Computed values

1. TeO2 in non-crystalline form, reaction Te-O + NH3 → Te-NH2 + H-O of one molecule with one Te-O bond, one bond chosen as representative, 1.99 Å long, coordination 4 O at the attacked Te and 2 Te at the leaving O, angle at that O 126°: transition-state theory on r²SCAN+rVV10 (remark: not checked against measurements; a learned potential made the glass; a higher saddle may lie on the way; no tunnelling or back reaction) common logarithm of the preexponential factor A in s⁻¹ (T = 25 °C, zero-point contribution included) 14.3, log₁₀ of the elementary-step rate constant in s⁻¹ once the molecule has reached the bond, at 400 °C 3.1, log10 per-bond rate (s⁻¹, equilibrated with 1 bar of gas, 400 °C) -4.1, common logarithm of the preexponential factor A in s⁻¹ (T = 400 °C, zero-point contribution included) 13.3, log₁₀ of the elementary-step rate constant in s⁻¹ once the molecule has reached the bond, at 900 °C 7.2, log10 per-bond rate (s⁻¹, equilibrated with 1 bar of gas, 900 °C) -0.4
2. amorphous Si4O5N2, reaction Si-O + HCl → Si-Cl + H-O of one molecule with one Si-O bond, at one 1.62 Å bond picked as typical, with the attacked Si bonded to 3 O and 1 N, and the leaving O to 2 Si at an angle of 124° to the bond: transition-state theory on r²SCAN+rVV10 (remark: not checked against measurements; a learned potential made the glass; the attacked bond doesn't fully break; no tunnelling or back reaction) common logarithm of the preexponential factor A in s⁻¹ (T = 25 °C, zero-point contribution included) 11.6, log₁₀ of the elementary-step rate constant in s⁻¹ once the molecule has reached the bond, at 400 °C -1.1, log10 per-bond rate (s⁻¹, equilibrated with 1 bar of gas, 400 °C) -8.2, common logarithm of the preexponential factor A in s⁻¹ (T = 400 °C, zero-point contribution included) 12.3, log₁₀ of the elementary-step rate constant in s⁻¹ once the molecule has reached the bond, at 900 °C 4.9, log10 per-bond rate (s⁻¹, equilibrated with 1 bar of gas, 900 °C) -2.3
3. hydrogenated amorphous silicon-carbon alloy (a-SiC:H) with 42 at.% H (model composition Si40C44H60), reaction Si-C + H2S → Si-SH + H-C of one molecule with one Si-C bond, at one typical 1.88 Å bond of the attacked SiC4 unit, leaving-group C attached to 2 H and 2 Si, its other bonds at 107°, 108° and 111° to this one: transition-state theory on r²SCAN+rVV10 (remark: not checked against measurements; the glass is a bond-switching model; no tunnelling or back reaction) common logarithm of the preexponential factor A in s⁻¹ (T = 900 °C, zero-point contribution included) 11.7
4. a-SiOₓ (x = 1.75, Si40O70 model), reaction Si-O + HCl → Si-Cl + H-O of one molecule with one Si-O bond, one bond chosen as representative, 1.63 Å long, coordination 4 O at the attacked Si and 2 Si at the leaving O, angle at that O 137°: transition-state theory on r²SCAN+rVV10 (remark: not checked against measurements; the glass is a bond-switching model; rough, as the saddle's unstable mode wasn't resolved; no tunnelling or back reaction) common logarithm of the preexponential factor A in s⁻¹ (T = 900 °C, zero-point contribution included) 11.4
5. Zn2SiO4 in non-crystalline form, reaction Si-O + NH3 → Si-NH2 + H-O of one molecule with one Si-O bond, at one 1.63 Å bond of the attacked SiO4 unit, selected for low transition-state energy, the leaving O bound to 1 Si and 2 Zn at 112° and 141° from the bond: transition-state theory on r²SCAN+rVV10 (remark: not checked against measurements; a learned potential made the glass; other bonds change too; includes the molecule's move from another atom, where it may react more easily; rough, as the saddle's unstable mode wasn't resolved; the attacked bond doesn't fully break; no tunnelling or back reaction) common logarithm of the preexponential factor A in s⁻¹ (T = 25 °C, zero-point contribution included) 14.4, common logarithm of the preexponential factor A in s⁻¹ (T = 400 °C, zero-point contribution included) 13.7, common logarithm of the preexponential factor A in s⁻¹ (T = 900 °C, zero-point contribution included) 13.5
6. PSG with a 1:8 P:Si atomic ratio (modeled as Si32P4O74), reaction P=O + H2 → P(H)-OH of one molecule with one P=O bond, at one representative 1.45 Å bond, attacked P with P–O bond lengths of 1.45, 1.55, 1.58 and 1.58 Å, double-bonded O bound to 1 P: transition-state theory on r²SCAN+rVV10 (remark: not checked against measurements; the glass is a bond-switching model; no tunnelling or back reaction) common logarithm of the preexponential factor A in s⁻¹ (T = 900 °C, zero-point contribution included) 10.5
7. amorphous SiO2 with one OH group per six Si atoms (Si36O75H6 model), reaction Si-O + HBr → Si-Br + H-O of one molecule with one Si-O bond, one bond chosen as representative, 1.59 Å long, coordination 4 O at the attacked Si and 2 Si at the leaving O, angle at that O 172°: transition-state theory on r²SCAN+rVV10 (remark: not checked against measurements; the glass is a bond-switching model; rough, as the saddle's unstable mode wasn't resolved; the attacked bond doesn't fully break; no tunnelling or back reaction) common logarithm of the preexponential factor A in s⁻¹ (T = 900 °C, zero-point contribution included) 11.9
8. amorphous SiOCN with 11% H (modelled as Si40O40N18C10H14), reaction Si-N + HBr → Si-Br + H-N of one molecule with one Si-N bond, at one 1.69 Å bond picked for a low transition state, with the attacked Si bonded to 2 O and 2 N, and the leaving N to 1 H and 2 Si at angles of 117° and 135° to the bond: transition-state theory on r²SCAN+rVV10 (remark: not checked against measurements; the glass is a bond-switching model; the highest of 2 saddles; the attacked bond doesn't fully break; no tunnelling or back reaction) common logarithm of the preexponential factor A in s⁻¹ (T = 25 °C, zero-point contribution included) 10.0, log₁₀ of the elementary-step rate constant in s⁻¹ once the molecule has reached the bond, at 400 °C 7.1, log10 per-bond rate (s⁻¹, equilibrated with 1 bar of gas, 400 °C) 3.3, common logarithm of the preexponential factor A in s⁻¹ (T = 400 °C, zero-point contribution included) 11.0, log₁₀ of the elementary-step rate constant in s⁻¹ once the molecule has reached the bond, at 900 °C 9.0, log10 per-bond rate (s⁻¹, equilibrated with 1 bar of gas, 900 °C) 4.0
9. HfAl2O5 in non-crystalline form, reaction Hf-O + NH3 → Hf-NH2 + H-O of one molecule with one Hf-O bond, one 3.89 Å bond, chosen for its low-lying saddle point, between the attacked Hf (bonded to 6 O) and the leaving O (bonded to 1 Al and 2 Hf, at 64°, 67° and 134° to the bond): transition-state theory on r²SCAN+rVV10 (remark: not checked against measurements; a learned potential made the glass; other bonds change too; the attacked bond doesn't fully break; a higher saddle may lie on the way; no tunnelling or back reaction) common logarithm of the preexponential factor A in s⁻¹ (T = 25 °C, zero-point contribution included) 15.0, common logarithm of the preexponential factor A in s⁻¹ (T = 400 °C, zero-point contribution included) 13.9, common logarithm of the preexponential factor A in s⁻¹ (T = 900 °C, zero-point contribution included) 13.5
10. Ga2O3 in non-crystalline form, reaction Ga-O + NH3 → Ga-NH2 + H-O of one molecule with one Ga-O bond, one bond chosen as representative, 2.01 Å long, coordination 6 O at the attacked Ga and 3 Ga at the leaving O, angles to the bond at that O 112° and 136°: transition-state theory on r²SCAN+rVV10 (remark: not checked against measurements; a learned potential made the glass; other bonds change too; rough, as the saddle's unstable mode wasn't resolved; a higher saddle may lie on the way; no tunnelling or back reaction) common logarithm of the preexponential factor A in s⁻¹ (T = 25 °C, zero-point contribution included) 14.4, common logarithm of the preexponential factor A in s⁻¹ (T = 400 °C, zero-point contribution included) 13.5, common logarithm of the preexponential factor A in s⁻¹ (T = 900 °C, zero-point contribution included) 13.3